{"compound": "N", "space_group": "R-3c, #167", "method": "HSE06+D3", "remark": "doubtful: two programs disagree under rev-vdW-DF2", "cell length a [angstrom]": 9.503, "c-axis length [angstrom]": 12.91}
{"compound": "Ta4ReWMnFe", "space_group": "Pmm2, #25", "method": "DFT-PBEsol", "atomic volume [Å^3/atom]": 15.1}